Ti4GaC2Se (space group P-6m2), Zr substituting for Ti (site 2 of 2), 1 in 16
functional: mBEEF
density of states within about 0.4 eV of the Fermi energy: 0.325 states/eV per atom

Ca3Cu2 (space group P4/mbm, #127), Pt-for-Cu substitution, 1 in 12
functional: GGA-PBEsol
density of states within about 0.4 eV of the Fermi energy: 0.652 states/eV per atom

YFe2Ge2 (space group I4/mmm, #139)
functional: LDA
density of states within about 0.4 eV of the Fermi energy: 1.043 states/eV per atom
degree of spin polarisation around EF: -23.07 %
maximum site-projected spin moment: 0.375 Bohr magnetons

ZrSnS2Se2, Al-for-Sn substitution in a sheet, under -0.5% of biaxial strain in its plane, 25% Al
functional: r²SCAN
density of states within about 0.4 eV of the Fermi energy: 0.315 states/eV per atom

W2TiSi2C5 (space group R3m), B substituting for C (site 3 of 5), 1 in 20
functional: GGA-PBEsol
density of states within about 0.4 eV of the Fermi energy: 0.396 states/eV per atom

Mg4RhPd2Ag (space group R-3m, #166), neutral Pd vacancy defect, 32-atom cell
functional: OFR2
density of states within about 0.4 eV of the Fermi energy: 0.402 states/eV per atom

Ni2SnSb (space group P-6m2, #187), neutral Sn vacancy defect, 32-atom cell
functional: AM05
density of states within about 0.4 eV of the Fermi energy: 0.545 states/eV per atom

Nb5Si3 (space group Fmmm, #69), W-for-Nb substitution (4-fold site), 1 in 20
functional: vdW-DF-cx
density of states within about 0.4 eV of the Fermi energy: 0.462 states/eV per atom

Ti5Ge2Si (space group Fmmm, #69), neutral Ge on the Ti site (14-fold site), 32-atom cell
functional: HSE
density of states within about 0.4 eV of the Fermi energy: 0.625 states/eV per atom

La8As3PS4 (space group R-3m, #166)
functional: vdW-DF3-opt2
density of states within about 0.4 eV of the Fermi energy: 0.388 states/eV per atom

Ni8BC3 (space group P422, #89)
functional: GGA-PBEsol
density of states within about 0.4 eV of the Fermi energy: 0.548 states/eV per atom
highest Γ-point phonon frequency of the simulation cell: 548.9 cm-1

Ca2Pt3Cu (space group R-3m), Li substituting for Cu, 1 in 4
functional: GGA-PBEsol
density of states within about 0.4 eV of the Fermi energy: 0.484 states/eV per atom

Al4Zr2C5 (space group R-3m, #166), B-for-C substitution (next to 5 Al), 1 in 15
functional: HSE
density of states within about 0.4 eV of the Fermi energy: 0.165 states/eV per atom

AlIn2N2Sb (space group Cm, #8)
functional: r²SCAN
density of states within about 0.4 eV of the Fermi energy: 0.133 states/eV per atom
GH: 39.33 GPa
Young's modulus E in the Hill approximation: 104.1 GPa
ν_VRH: 0.323
polycrystalline longitudinal sound velocity: 5.001 km/s
vt (polycrystal): 2.556 km/s

Ca2Pt3PdZn4 (space group C222, #21)
functional: HSE
density of states within about 0.4 eV of the Fermi energy: 0.245 states/eV per atom

Mn4NiAuN2 (space group P-6m2, #187), Co-for-Ni substitution, 1 in 4
functional: WC
density of states within about 0.4 eV of the Fermi energy: 0.641 states/eV per atom
degree of spin polarisation around EF: -32.07 %
net μ_spin per cell: 46 Bohr magnetons
maximum site-projected spin moment: 2.730 Bohr magnetons

YAu2Ga2 (space group I4/mmm, #139)
functional: LDA
density of states within about 0.4 eV of the Fermi energy: 0.451 states/eV per atom

TiNbCAs (space group P-3m1, #164), neutral C on the As site, 32-atom cell
functional: BEEF-vdW
density of states within about 0.4 eV of the Fermi energy: 0.337 states/eV per atom

HfCoAl (space group P31m, #157), Ru-for-Co substitution (9-fold site), 1 in 9
functional: HSE
density of states within about 0.4 eV of the Fermi energy: 0.488 states/eV per atom

ZrMoSeTe3 (space group P3m1), neutral Mo-on-Zr antisite, 24-atom cell
functional: rVV10
density of states within about 0.4 eV of the Fermi energy: 0.467 states/eV per atom

MgPd5 (space group R32, #155), Au-for-Pd substitution (next to 2 Mg and 10 Pd), 1 in 20
functional: r²SCAN
density of states within about 0.4 eV of the Fermi energy: 1.146 states/eV per atom

MgCd2Y3Au2Ag (space group Amm2, #38)
functional: HSEsol+SOC
density of states within about 0.4 eV of the Fermi energy: 0.538 states/eV per atom
energy relative to the composition-weighted average of Mg3Y3Au2Ag and Cd3Y3Au2Ag in their P-62m forms: -9.014 meV atom⁻¹

La3Al4Ge2 (space group C2/m), Zn substituting for Ge, 1 in 6
functional: r²SCAN+SOC
density of states within about 0.4 eV of the Fermi energy: 0.420 states/eV per atom

Sc4C2F3, freestanding sheet
functional: r²SCAN+D3(BJ)-ATM
density of states within about 0.4 eV of the Fermi energy: 0.283 states/eV per atom